Hf2Si2O5N2 glass, reaction Hf-O + HBr → Hf-Br + H-O of one molecule with one Hf-O bond, at one 2.05 Å bond picked for a low transition state, with the attacked Hf bonded to 4 O and 1 N, and the leaving O to 1 Si and 1 Hf at an angle of 139° to the bond, before the molecule comes
functional: r²SCAN+rVV10
remark: a learned potential made the glass
Bader charge of the attacked Hf: 2.64 e
Bader charge of the leaving O: -1.50 e